Computed values

We ran DFT-HSE06 on MgBaC₂N₄ (P2/m) and found that its density is 3.349 g/cm³, its mean distance to the nearest neighbour is 1.531 Å, its mean distance from Mg to its 6 nearest neighbours is 2.311 Å and its mean distance from Ba to its 6 nearest neighbours is 2.740 Å.

We ran DFT-PBEsol on GdMoN₃ (gadolinium molybdenum nitride) (Cmcm) and found that its density is 7.243 g/cm³, its mean distance to the nearest neighbour is 1.950 Å, its lattice constant a is 3.445 Å, its lattice constant b is 13.06 Å, its lattice constant c is 6.017 Å and its mean distance from the Gd site to its 5 nearest neighbours is 2.402 Å.

When SiGe₃O₈ (P1) is calculated with DFT-HSE06, the density is 3.165 g/cm³, the lattice constant a is 5.094 Å, the lattice constant b is 5.167 Å and the lattice constant c is 8.557 Å.

We ran DFT-r2SCAN on Ga4AsSb3 (P3m1) and found that its density is 5.465 g/cm³, its mean distance to the nearest neighbour is 2.578 Å, its lattice constant a is 4.245 Å, its lattice constant c is 14.00 Å and its mean distance from the Ga site to its 4 nearest neighbours is 2.609 Å.

When intermetallic Ti₅Mo (Cmmm) is calculated with DFT-r2SCAN, the density is 5.489 g/cm³, the mean distance to the nearest neighbour is 2.687 Å, the lattice constant a is 4.572 Å, the lattice constant b is 14.07 Å, the lattice constant c is 3.154 Å and the mean distance from the Ti site to its first shell of neighbours is 2.927 Å.

When HfNbN (hafnium niobium nitride) (Cmmm) is calculated with DFT-r2SCAN, the density is 10.91 g/cm³, the mean distance to the nearest neighbour is 2.156 Å, the lattice constant a is 7.257 Å, the lattice constant b is 7.508 Å, the lattice constant c is 3.188 Å and the mean distance from the Nb site to its 3 nearest neighbours is 2.169 Å.

We ran DFT-r2SCAN on Sc₂YLa₃Se₃S₃ (Cm) and found that its density is 5.484 g/cm³, its mean distance to the nearest neighbour is 2.742 Å, its lattice constant a is 6.925 Å, its lattice constant b is 11.99 Å, its lattice constant c is 7.156 Å and its β of the conventional cell is 108.8 °.

We ran DFT-r2SCAN on intermetallic PtNi₂Zn (I4̄m2) and found that its density is 12.61 g/cm³, its mean distance to the nearest neighbour is 2.583 Å, its lattice constant a is 3.731 Å, its lattice constant c is 7.146 Å and its mean distance from the Zn site to its 12 nearest neighbours is 2.602 Å.

When NbTa₃As₄Se₄ (Pm) is calculated with DFT-r2SCAN, the density is 8.951 g/cm³, the mean distance to the nearest neighbour is 2.615 Å, the lattice constant a is 6.404 Å, the lattice constant b is 5.073 Å, the lattice constant c is 7.145 Å and the β of the conventional cell is 90.03 °.

When intermetallic YMn₂Sn₂ (I4/mmm) is calculated with DFT-r2SCAN (remark: not the ground state), the density is 6.424 g/cm³, the mean distance to the nearest neighbour is 2.838 Å, the lattice constant a is 4.314 Å, the lattice constant c is 12.12 Å and the mean distance from the Sn site to its 5 nearest neighbours is 2.723 Å.

We ran DFT-r2SCAN on InCaICl₂ (Cmc2₁) and found that its density is 3.572 g/cm³, its mean distance to the nearest neighbour is 2.897 Å, its lattice constant a is 4.303 Å, its lattice constant b is 14.69 Å, its lattice constant c is 10.38 Å and its mean distance from Cl to its 2 nearest neighbours is 2.743 Å.

When LuAlO₃ (lutetium aluminum oxide) (P2₁/m) is calculated with DFT-r2SCAN, the density is 6.550 g/cm³, the mean distance to the nearest neighbour is 1.904 Å, the lattice constant a is 5.372 Å, the lattice constant b is 3.377 Å, the lattice constant c is 7.317 Å and the β of the conventional cell is 107.3 °. Measurements on LuAlO3 (perovskite, Pnma) find a density of 8.34 g/cm³ (single crystal).